We ran PBEsol on HfNb2MoN4 (space group P2/m) (+3% biaxial strain in the (001) plane) and found that its V/N is 11.1 A^3/atom.